According to PBEsol on rescaled r²SCAN geometries, an isolated 0.73 nm thick (111) slab of Mo [Im-3m, no. 229] (8 atomic planes, ordered array of 5.8 F adatoms per nm² on the upper surface, at 300 K, current flow in the [10-1] direction) (remark: not checked against measurements) has a ballistic conductance per unit width for a Fermi level shift of -0.2 eV of 5.45 G₀/nm, a ballistic conductance per unit width for a Fermi level shift of -0.1 eV of 6.13 G₀/nm, a ballistic conductance per unit width for a Fermi level shift of +0.1 eV of 4.81 G₀/nm and a ballistic conductance per unit width for a Fermi level shift of +0.2 eV of 3.19 G₀/nm. According to PBEsol on rescaled r²SCAN geometries, a free-standing 0.99 nm thick (110) film of CuAl2 [I4/mcm] (9 atomic layers, both faces Al-terminated and cut 1.35 Å above the next Al layer, with 4.9 H atoms/nm² adsorbed in an ordered layer on the top face, 300 K, current along [001]) (remark: not checked against measurements) has a ballistic conductance per unit width for a Fermi level shift of -0.2 eV of 8.00 G₀/nm, a ballistic conductance per unit width for a Fermi level shift of -0.1 eV of 8.84 G₀/nm, a ballistic conductance per unit width for a Fermi level shift of +0.1 eV of 7.50 G₀/nm and a ballistic conductance per unit width for a Fermi level shift of +0.2 eV of 6.67 G₀/nm. According to r²SCAN, an isolated 0.66 nm thick (100) slab of CoSi [P2₁3, no. 198] (12 atomic planes, top and bottom Co/Si-terminated and truncated 0.87 Å above the next Co/Si plane, ordered N adatoms on the top face at a coverage of 5.2 nm⁻², 300 K, in-plane transport along the less conducting <100> axis) (remark: not checked against measurements; magnetic here, unlike the bulk, perhaps spuriously; functionals differ widely on its moments) has a ballistic conductance per unit width for a Fermi level shift of -0.2 eV of 1.94 G₀/nm, a ballistic conductance per unit width for a Fermi level shift of -0.1 eV of 2.20 G₀/nm, a ballistic conductance per unit width for a Fermi level shift of +0.1 eV of 1.93 G₀/nm and a ballistic conductance per unit width for a Fermi level shift of +0.2 eV of 2.07 G₀/nm. According to PBEsol + non-self-consistent spin-orbit coupling on rescaled r²SCAN geometries, a free-standing 1.77 nm thick (001) film of NbAs [I41md] (12 atomic layers, unlike faces with the top one Nb-terminated, with 8.3 F atoms/nm² adsorbed in an ordered layer on the top face, 300 K, current along the less conductive in-plane <100> axis) (remark: not checked against measurements) has a ballistic conductance per unit width of 4.51 G₀/nm, a ballistic conductance per unit area of 0.199 ×10¹⁵ S/m², a specific ballistic conductance (G/A) divided by its bulk value of 4.29 and a σ/σ_bulk in the constant relaxation time approximation with τ = τ_bulk of 2.92. According to r²SCAN, a free-standing 1.07 nm thick (100) film of Cu [Fm-3m] (6 atomic layers, with 7.8 H atoms/nm² adsorbed in an ordered layer on the top face, 300 K, current along [001]) (remark: not checked against measurements) has a ballistic conductance per unit width of 9.68 G₀/nm, a ballistic conductance per unit area of 0.699 ×10¹⁵ S/m², a specific ballistic conductance (G/A) divided by its bulk value of 0.632, a σ/σ_bulk in the constant relaxation time approximation with τ = τ_bulk of 0.452 and a fraction of the adsorbate-free film's ballistic conductance along the same lattice direction of 0.688. According to r²SCAN, a free-standing 0.68 nm thick (110) film of Ir [Fm-3m] (5 atomic layers, with 9.5 Cl atoms/nm² adsorbed in an ordered layer on the top face, 300 K, current along [001]) (remark: not checked against measurements; magnetic here, unlike the bulk, perhaps spuriously; functionals differ widely on its moments; the adsorbed atoms are so close that they probably repel and overlap) has a ballistic conductance per unit width for a Fermi level shift of -0.2 eV of 9.38 G₀/nm, a ballistic conductance per unit width for a Fermi level shift of -0.1 eV of 8.87 G₀/nm, a ballistic conductance per unit width for a Fermi level shift of +0.1 eV of 9.61 G₀/nm and a ballistic conductance per unit width for a Fermi level shift of +0.2 eV of 10.1 G₀/nm. At the PBEsol + non-self-consistent spin-orbit coupling on rescaled r²SCAN geometries level, a free-standing 1.11 nm thick (0001) film of MoP [P-6m2] (7 atomic layers, both faces Mo-terminated, with 5.5 F atoms/nm² adsorbed in an ordered layer on the top face, 300 K, current along [11-20]) (remark: not checked against measurements; functionals differ widely on its moments) shows a ballistic conductance per unit width for a Fermi level shift of -0.2 eV of 8.98 G₀/nm, a ballistic conductance per unit width for a Fermi level shift of -0.1 eV of 8.80 G₀/nm, a ballistic conductance per unit width for a Fermi level shift of +0.1 eV of 7.17 G₀/nm and a ballistic conductance per unit width for a Fermi level shift of +0.2 eV of 6.70 G₀/nm. According to RPBE on rescaled r²SCAN geometries, an isolated 0.38 nm thick (100) slab of Rh [Fm-3m, no. 225] (2 ML, T = 300 K, I ∥ [001]) (remark: not checked against measurements; functionals differ widely on its moments) has a ballistic conductance per unit width of 11.1 G₀/nm, a ballistic conductance per unit area of 2.23 ×10¹⁵ S/m², a specific ballistic conductance (G/A) divided by its bulk value of 0.960, a σ/σ_bulk in the constant relaxation time approximation with τ = τ_bulk of 0.647 and a ratio of majority-spin to total ballistic conductance of 41 %. At the r²SCAN level, an isolated 1.89 nm thick (111) slab of ScAl₃ [Pm-3m, no. 221] (8 atomic planes, ordered array of 3.5 F adatoms per nm² on the upper surface, at 300 K, current flow in the [1-21] direction) (remark: not checked against measurements) shows a ballistic conductance per unit width of 7.72 G₀/nm, a ballistic conductance per unit area of 0.317 ×10¹⁵ S/m², a specific ballistic conductance (G/A) divided by its bulk value of 0.564, a σ/σ_bulk in the constant relaxation time approximation with τ = τ_bulk of 0.299 and a fraction of the adsorbate-free film's ballistic conductance along the same lattice direction of 0.838. At the RPBE on rescaled r²SCAN geometries level, a free-standing 2.33 nm thick (100) film of TiN [Fm-3m] (11 atomic layers, 300 K, current along [001]) (remark: not checked against measurements) shows a ballistic conductance per unit width of 33.0 G₀/nm, a ballistic conductance per unit area of 1.09 ×10¹⁵ S/m², a specific ballistic conductance (G/A) divided by its bulk value of 0.991 and a σ/σ_bulk in the constant relaxation time approximation with τ = τ_bulk of 0.931. At the GGA-PBEsol level, a free-standing 0.39 nm thick (100) film of Pt [Fm-3m] (2 atomic layers, 300 K, current along [011]) (remark: not checked against measurements) shows a ballistic conductance per unit width of 8.41 G₀/nm, a ballistic conductance per unit area of 1.66 ×10¹⁵ S/m², a specific ballistic conductance (G/A) divided by its bulk value of 0.778 and a σ/σ_bulk in the constant relaxation time approximation with τ = τ_bulk of 0.578. At the PBEsol on rescaled r²SCAN geometries level, an isolated 0.62 nm thick (100) slab of Ag [Fm-3m, no. 225] (3 ML, T = 300 K, I ∥ [011]) (remark: not checked against measurements) shows a ballistic conductance per unit width for a Fermi level shift of -0.2 eV of 7.00 G₀/nm, a ballistic conductance per unit width for a Fermi level shift of -0.1 eV of 7.23 G₀/nm, a ballistic conductance per unit width for a Fermi level shift of +0.1 eV of 7.85 G₀/nm and a ballistic conductance per unit width for a Fermi level shift of +0.2 eV of 8.05 G₀/nm.